With unimolecular rate theory on CCSD(T)//PBE0-D3(BJ), we obtain for gaseous CH3C(O)CHO (10 Pa in 100 Pa of N2) (remark: the same calculation in ωB97M-V missed its lab check on main-group rates; faster routes may be missing) an upper-limit log10 k_tot (k_tot in s⁻¹), single-step unimolecular dissociation, all channels, 100 °C of -22.9, an upper-limit log10 k_tot (k_tot in s⁻¹), single-step unimolecular dissociation, all channels, 200 °C of -14.4, an upper-limit log10 k_tot (k_tot in s⁻¹), single-step unimolecular dissociation, all channels, 300 °C of -9.1, an upper-limit log10 k_tot (k_tot in s⁻¹), single-step unimolecular dissociation, all channels, 400 °C of -5.4 and a temperature at which the upper bound on the total single-step unimolecular decomposition rate constant reaches 0.01 s⁻¹ of 540 °C.
With r2SCAN with HSE06 band edges, we obtain for B on Al's site in zinc-blende AlP (F-43m) (in the growth that favours it most, with chemical potentials relative to the elements of -0.26 eV for B and -0.79 eV for Al) (remark: not checked against measurements) an energy of formation for net charge +2 with the electron chemical potential at the VBM of 2.27 eV, an energy of formation for net charge 0 with the electron chemical potential at the VBM of 1.50 eV and a formation energy with the Fermi level at midgap of 1.50 eV.
Calculations on an iridium dopant on a titanium site in anatase titanium dioxide (in the growth that favours it most, with chemical potentials relative to the elements of -0.66 eV for Ir and -7.8 eV for Ti) with r2SCAN with HSE06 band edges (remark: not checked against measurements) yield an energy of formation for net charge +4 with the electron chemical potential at the VBM of -3.84 eV, an energy of formation for net charge +3 with the electron chemical potential at the VBM of -3.26 eV, an energy of formation for net charge +2 with the electron chemical potential at the VBM of -2.35 eV, an energy of formation for net charge +1 with the electron chemical potential at the VBM of -0.62 eV, an energy of formation for net charge 0 with the electron chemical potential at the VBM of 1.52 eV and an energy of formation for net charge -1 with the electron chemical potential at the VBM of 4.16 eV.
With r2SCAN+rVV10, we obtain for one Pt atom on free-standing monolayer h-BN with a four-atom hole (one B and its three neighbours) (where it lands) a Bader partial charge of platinum of -0.62 e, a Hirshfeld moment on Pt of 0.00 μ_B, a total spin moment M_tot of 0 μ_B and a d_min(Pt–B) of 2.02 angstrom.
Calculations on a Cl atom (in Cl3Hf; bonded to Hf, and to Zr of the surface; accepting an H bond from O) of the adsorbed product of the step O-H* + HfCl4 → O-HfCl3* + HCl on hydroxylated monoclinic ZrO2(-111), with 4.5 bridging OH per nm² (coverage 0.75 per nm²) with PBEsol ΔSCF on r2SCAN+rVV10 geometries (remark: not checked against measurements; the product may have lower forms) yield a Cl 2p3/2 XPS chemical shift referenced to the Cl atom bonded to Hf in the free HfCl₄ molecule of -2.65 eV.
Calculations on α-Al₂O₃(0001) (initially bare) after replacement of 10.2 O/nm² with 2 F per O (1.37 nm² cell) with r2SCAN+rVV10 (remark: a rebuilt layer, which a real surface needn't reach; from a provisional projection) yield a pre-modification mean ICOHP of the back bonds to O that survive, at surface Al that becomes bonded to 2 added F of -4.57 eV and an average Al-O back-bond ICOHP after surface modification (unbroken bonds, surface Al with 2 added F) of -4.84 eV.
Calculations on one H2O molecule on free-standing graphene with a divacancy with r2SCAN+rVV10 (remark: r2SCAN+rVV10 missed its lab check on the few such cases measured; the molecule can also react with the sheet) yield an energy of physisorption (negative if energetically favourable) of -0.181 eV.
With ωB97M-V//ωB97X-D3(BJ), we obtain for the gas-phase ion-pair formation e⁻ + EtSH → CH2CH2SH⁺ (rearranged) + H⁻ + e⁻ (parent molecule: ethanethiol) (remark: not checked against measurements) an E_th (thermochemical, 0 K) of 10.14 eV.
Calculations on the initial uptake of tricarbonyl(trimethylenemethane)ruthenium after the inhibitor (dimethylamino)trimethylsilane (100 Pa; a full layer wherever it stays) on uncovered TiN(100) compared with amorphous SiO₂ having an OH density of 4.1 nm⁻² (precursor at 10 Pa) with transition-state theory on optB88-vdW//r2SCAN+rVV10 (no better than guessing on published processes) (remark: r2SCAN+rVV10 missed its lab check on sticking probabilities; first steps on ideal surfaces, not a film's selectivity; one patch of a glass that a learned potential made; the limits are for a further step that takes 1 s or no time; the reference surface relaxed to a lower form; the slab has a lower form; this approach missed its lab check on selectivity; uptake on SiO2 is rough) yield a lower limit of log10 of the uptake rate on TiN(100) over that on SiO₂ at 150 °C of 30.1, a lower limit of log10 of the uptake rate on TiN(100) over that on SiO₂ at 250 °C of 22.1, an upper-bound log10 uptake-rate ratio TiN(100)/SiO₂ at 150 °C of 36.4 and an upper-bound log10 uptake-rate ratio TiN(100)/SiO₂ at 250 °C of 30.9.
With LAK on r2SCAN geometries, we obtain for a Ga atom (neighbours O at 1.88, 1.94, 2.00 and 2.04 Å; H at 1.59 Å; nearest metal Zn at 3.06 Å; 1.59 Å from the defect) at an O vacancy holding one H (charge 0; as H on metal; the missing O was bonded to 2 Ga and 1 Zn; nearest metals Ga at 1.8 Å, Ga at 2.0 Å, Zn at 2.3 Å, In at 3.4 Å and In at 3.9 Å) in low-density a-InGaZnO₄ (ρ = 5.24 g/cm³) (remark: not checked against measurements; a learned potential made the glass; it may ionize in a larger cell; the isotropic part lacks core polarization; this form is never the stable one in HSE06) an isotropic component of the ⁶⁹Ga hyperfine coupling tensor of 302 MHz, a smallest-magnitude principal value of the ⁶⁹Ga hyperfine tensor of 288 MHz, a principal ⁶⁹Ga HFCC (middle in magnitude) of 288 MHz and a principal ⁶⁹Ga hyperfine coupling constant of largest magnitude of 329 MHz.
Calculations on a single Mo adatom on bare TiN(111), ending in Ti with rev-vdW-DF2 (remark: the program warned about an electronic state) yield a minimum adatom–Ti distance in the ground-state adsorption geometry of 2.47 angstrom, a Δz from the clean surface's topmost atom, at the most stable binding site of 1.85 angstrom, a QTAIM (Bader) charge at the minimum-energy site of -0.78 e and an unsigned Hirshfeld spin moment of the adatom in its ground-state adsorption site of 0.26 μ_B.
With ωB97M-V//r2SCAN+rVV10, we obtain for the reaction Al* + 3 F* + H2(g) → Al vacancy + AlHF2(g) + HF(g) at a top Al atom (originally bonded to 5 F) on α-AlF3(11-20) (1.39 nm² cell) (remark: r2SCAN+rVV10 missed its lab check on which materials etch) a total reaction energy per atom removed of 5.57 eV.
Calculations on amorphous Ga-Zn mixed oxide with a molar Ga-to-Zn ratio of 1:2 (defect-free, quenched sample 2) with LAK ΔSCF on r2SCAN geometries (remark: such values missed their lab check; a learned potential made the glass) yield a change in the average O 1s − Ga 2p binding energy difference relative to crystalline β-Ga₂O₃ of -0.15 eV and an offset of the average oxygen 1s minus zinc 2p binding-energy difference from the crystalline ZnO value of -0.36 eV.
With DFT (r2SCAN), we obtain for an H atom (neighbours Ga at 1.68 Å (which has 3 O), Ga at 1.89 Å (4 O); nearest O at 2.67 and 2.71 Å) at an O vacancy holding one H (charge -1; as H on metal; the missing O was bonded to 1 In and 2 Ga; nearest metals Ga at 1.8 Å, Ga at 2.0 Å, Ga at 2.8 Å, In at 3.0 Å and Zn at 3.3 Å) in amorphous indium gallium zinc oxide with an atomic ratio of In:Ga:Zn = 1:3:2 (remark: such values missed their lab check, which had only other elements; a learned potential made the glass; metals trap two of the electrons, and in HSE06 such forms are almost never as stable as charge +1; includes a lasting rearrangement of the glass) a C_Q(²H) of 0.070 MHz and a η (EFG) of 0.18.
Calculations on gaseous BI2 with ωB97M-V//PBE0-D3(BJ) yield a spin multiplicity 2S+1 of the electronic ground state of 2.
With r2SCAN + T-matrix and Boltzmann transport, we obtain for Ta on B's site in BN (F-43m) (charge +2, no free-carrier scattering, 1e20 defects/cm³) (remark: this method missed its lab check on dopants that give free carriers; the defect's scattering is probably a little low) a mode-averaged phonon-defect scattering rate at ν = 3 THz of 40 ns⁻¹, a mode-averaged phonon-defect scattering rate at ν = 4 THz of 1700 ns⁻¹, a mode-averaged phonon-defect scattering rate at ν = 6 THz of 72 ns⁻¹, a mode-averaged phonon-defect scattering rate at ν = 8 THz of 67 ns⁻¹, a mode-averaged phonon-defect scattering rate at ν = 12 THz of 120 ns⁻¹ and a mode-averaged phonon-defect scattering rate at ν = 16 THz of 140 ns⁻¹.